Simulation summary

Ga2Rh4ScZn (space group P4/mmm); r2SCAN meta-GGA; Sc-site V_zz -0.06 ×10²¹ V/m²; EFG asymmetry parameter η at the Sc site 0.00; absolute value of eQV_zz/h at the scandium nucleus 0.310 MHz; highest NQR transition frequency for Sc 0.066 MHz; Rh-site V_zz -2.46 ×10²¹ V/m²; EFG asymmetry parameter η at the Rh site 0.29